First-principles data

Compound & Space group & System & Theory & Remark & Result \\
\hline
LaPdAs & P63/mmc & holes & r2SCAN + SOC & The undoped crystal's own electrons and holes change the coefficient by 10 μV/K or more up to 10²⁰ per cm³ at 300 K, up to 10²⁰ at 600 K and up to 10²⁰ at 900 K, and the second set's often at heavier doping and lower temperature too. Those values, of which some even have their sign reversed, hang on the overlap, and on giving electrons and holes the same relaxation time. r2SCAN can close a real gap. HSE06 gives these bands no gap & largest ratio of power factor to scattering time at 300 K 2.3 ×10¹⁰ W/(m K² s); largest ratio of power factor to scattering time at 600 K 6.9 ×10¹⁰ W/(m K² s); largest ratio of power factor to scattering time at 900 K 12 ×10¹⁰ W/(m K² s) \\
BaSbF$_5$ & Pbcm, no. 57 & negative charge carriers (e⁻) & r2SCAN + SOC & - & largest ratio of power factor to scattering time at 300 K 9.4 ×10¹⁰ W/(m K² s); largest ratio of power factor to scattering time at 600 K 24 ×10¹⁰ W/(m K² s); largest ratio of power factor to scattering time at 900 K 33 ×10¹⁰ W/(m K² s) \\
Mg$_3$CrN$_4$ & Pmn2$_1$, no. 31 & valence-band holes & r2SCAN + SOC & - & largest ratio of power factor to scattering time at 300 K 16 ×10¹⁰ W/(m K² s); largest ratio of power factor to scattering time at 600 K 30 ×10¹⁰ W/(m K² s); largest ratio of power factor to scattering time at 900 K 37 ×10¹⁰ W/(m K² s) \\
Bi$_2$MgS$_4$ & C2/m, no. 12 & valence-band holes & r2SCAN + SOC & - & largest ratio of power factor to scattering time at 300 K 6.8 ×10¹⁰ W/(m K² s); largest ratio of power factor to scattering time at 600 K 13 ×10¹⁰ W/(m K² s); largest ratio of power factor to scattering time at 900 K 21 ×10¹⁰ W/(m K² s) \\
BaSn$_2$O$_3$ & C2/c, no. 15 & valence-band holes & HSE06 + SOC & - & largest ratio of power factor to scattering time at 300 K 9.3 ×10¹⁰ W/(m K² s); largest ratio of power factor to scattering time at 600 K 21 ×10¹⁰ W/(m K² s); largest ratio of power factor to scattering time at 900 K 34 ×10¹⁰ W/(m K² s) \\
alpha-HoSF & - & valence-band holes & r2SCAN + SOC & - & largest ratio of power factor to scattering time at 300 K 7.3 ×10¹⁰ W/(m K² s); largest ratio of power factor to scattering time at 600 K 24 ×10¹⁰ W/(m K² s); largest ratio of power factor to scattering time at 900 K 47 ×10¹⁰ W/(m K² s) \\
LiSmGe & P-62m, no. 189 & valence-band holes & r2SCAN + SOC & The undoped crystal's own electrons and holes change the coefficient by 10 μV/K or more up to 10²⁰ per cm³ at 300 K, up to 10²⁰ at 600 K and up to 10²¹ at 900 K, and the second set's often at heavier doping and lower temperature too. Those values, of which some even have their sign reversed, hang on the overlap, and on giving electrons and holes the same relaxation time. r2SCAN can close a real gap. In the DFT code and without spin-orbit coupling, HSE06 gives these bands no gap & (S²σ/τ)_max at T = 600 K subject to abs(S) ≥ 100 μV/K 31 ×10¹⁰ W/(m K² s) \\
CuZnGaSe$_3$ & Cm, no. 8 & negative charge carriers (e⁻) & HSE06 + SOC & - & largest ratio of power factor to scattering time at 300 K 1.4 ×10¹⁰ W/(m K² s); largest ratio of power factor to scattering time at 600 K 6.3 ×10¹⁰ W/(m K² s); largest ratio of power factor to scattering time at 900 K 16 ×10¹⁰ W/(m K² s) \\
Ag3BiS3 & R3c & holes & HSE06 + SOC & - & largest ratio of power factor to scattering time at 300 K 3.0 ×10¹⁰ W/(m K² s); largest ratio of power factor to scattering time at 600 K 8.2 ×10¹⁰ W/(m K² s); largest ratio of power factor to scattering time at 900 K 14 ×10¹⁰ W/(m K² s) \\
PbZrO$_4$ & I4$_1$/a, no. 88 & valence-band holes & r2SCAN + SOC & - & largest ratio of power factor to scattering time at 300 K 8.7 ×10¹⁰ W/(m K² s); largest ratio of power factor to scattering time at 600 K 28 ×10¹⁰ W/(m K² s); largest ratio of power factor to scattering time at 900 K 38 ×10¹⁰ W/(m K² s) \\
MgCdSe$_2$ & R3m, no. 160 & valence-band holes & r2SCAN + SOC & - & largest ratio of power factor to scattering time at 300 K 6.7 ×10¹⁰ W/(m K² s); largest ratio of power factor to scattering time at 600 K 20 ×10¹⁰ W/(m K² s); largest ratio of power factor to scattering time at 900 K 38 ×10¹⁰ W/(m K² s) \\
pyrite-type ZnSe2 & Pa-3 & electrons & HSE06 + SOC & - & largest ratio of power factor to scattering time at 300 K 21 ×10¹⁰ W/(m K² s); largest ratio of power factor to scattering time at 600 K 50 ×10¹⁰ W/(m K² s); largest ratio of power factor to scattering time at 900 K 72 ×10¹⁰ W/(m K² s) \\
GeOF2 & Pnna & holes & r2SCAN + SOC & The holes are so heavy that they may hop rather than move in bands, which the calculation assumes & largest ratio of power factor to scattering time at 300 K 17 ×10¹⁰ W/(m K² s); largest ratio of power factor to scattering time at 600 K 18 ×10¹⁰ W/(m K² s); largest ratio of power factor to scattering time at 900 K 18 ×10¹⁰ W/(m K² s) \\
HfSn(PO4)2 & C2/m & holes & r2SCAN + SOC & - & largest ratio of power factor to scattering time at 300 K 11 ×10¹⁰ W/(m K² s); largest ratio of power factor to scattering time at 600 K 21 ×10¹⁰ W/(m K² s); largest ratio of power factor to scattering time at 900 K 22 ×10¹⁰ W/(m K² s) \\
orthorhombic Sc$_2$Mo$_3$O$_{12}$ & - & negative charge carriers (e⁻) & hybrid DFT (HSE06) & - & largest ratio of power factor to scattering time at 300 K 8.5 ×10¹⁰ W/(m K² s); largest ratio of power factor to scattering time at 600 K 13 ×10¹⁰ W/(m K² s); largest ratio of power factor to scattering time at 900 K 15 ×10¹⁰ W/(m K² s) \\
Na3SnSi3O9F & C2/m & holes & HSE06 + SOC & The holes are so heavy that they may hop rather than move in bands, which the calculation assumes & largest ratio of power factor to scattering time at 300 K 5.6 ×10¹⁰ W/(m K² s); largest ratio of power factor to scattering time at 600 K 6.4 ×10¹⁰ W/(m K² s); largest ratio of power factor to scattering time at 900 K 7.1 ×10¹⁰ W/(m K² s) \\